DFT results

## Gd3Ga5O12 garnet
r2SCAN meta-GGA results
lattice parameter a: 12.376 angstrom
observed: a = 12.376 Å (garnet, high-purity stoichiometric)